Calculated properties

BaGeS2 in Pm, no. 6 by HSE → calculated band gap 1.6 eV
CuGaW2O6 in R3, no. 146 by MS0 → calculated band gap 0.0 eV
Zn2SnGeO6 in R3 by HLE16 → hole mass (harmonic mean over directions) 3.701 m_e
NaAgF2 in P21/m, -1% uniaxial strain along [100] by CHGNet 0.3.0 (machine-learned potential) → volume 14 Å³/atom
Pb3Se4 in Pbam, no. 55 by LAK (remark: doubtful: it includes the strain energy of another functional's geometry) → energy of formation -0.4 eV/atom
KNaHOCl in Pm, no. 6 by r²SCAN → density 2.103 g/cm³, mean distance to the nearest neighbour 1.952 Å, lattice constant a 6.283 Å, lattice constant b 3.823 Å, lattice constant c 7.878 Å, β of the conventional cell 107.1 °
Cd5S2Te3 in I-4m2, no. 119 by GGA-PBEsol → energy of formation -0.5 eV/atom
AlScN2 in C2/m by WC → calculated band gap 0.7 eV